First-principles data

Compound	Space group	Method	Remark	Effective mass of electrons [m_0]
PbLaLiSeTe2	Cmcm	WC	-	0.47
LiTiPtTl	F-43m	DFT-PBEsol	doubtful: two programs disagree under PBEsol	3.35
SrLiBi	I4_1md	DFT (r2SCAN)	doubtful	0.11
CaBeF4	I4_1/a	hybrid DFT (HSE06)	-	0.56
Ag2TlInI4	P2/m	DFT (r2SCAN)	doubtful	0.30
SrZrGe2O7	C2	optB88-vdW	-	0.48
K2HgSiSSe3	Cm	DFT (r2SCAN)	-	0.21
Cs2Bi2O5	P1	BEEF-vdW	-	2.86
LiTaPtZn	F-43m	rSCAN	-	0.34
RbAlSi	P6_3/mmc	DFT-PBEsol	doubtful: the gap is so narrow that the bands may be inverted	0.22
K2Mg2PAs	P4mm	LAK	-	0.22
LiSr2AgAs2	P-6m2	hybrid DFT (HSE06)	-	0.08